Computed values

Crystal; Space group; Method; 4f-projected electron count per Eu site in the occupied bands; Normalized first moment of the occupied Eu 4f projected density of states about EF [eV]; 4s-projected electron count per Ga site in the occupied bands; Normalized first moment of the occupied Ga 4s projected density of states about EF [eV]; 4p-projected electron count per Ga site in the occupied bands; Normalized first moment of the occupied Ga 4p projected density of states about EF [eV]
LaEuGa3O7; Cmm2; DFT (r2SCAN); 6.8; -0.15; 0.5; -9.16; 0.8; -7.03